Simulation summary

crystal, system, functional, remark, result
hydroxyl-covered hexagonal La2O3(0001) (OH coverage 10.0 nm⁻²), "reaction MoCl5 → MoCl4* + Cl*, 1.20 nm² cell", r²SCAN+rVV10, "other bonds change too; the slab has a lower form; the surface has many forms, and lower ones may exist", "length of the Mo-O bond created by the reaction, measured in the product 1.69 Å; length of the Cl-La bond created by the reaction, measured in the product 3.05 Å"
amorphous Ta2O5 with 4.7 OH per 100 Å² of surface, "reaction MoCp2H2 → MoH(C5H5)2* + H* (MoCp2H2 = bis(cyclopentadienyl)dihydridomolybdenum), 1.27 nm² cell", r²SCAN+rVV10, one patch of a glass that a learned potential made; the slab has a lower form, "length of the Mo-O bond created by the reaction, measured in the product 2.14 Å; length of the H-Ta bond created by the reaction, measured in the product 1.78 Å"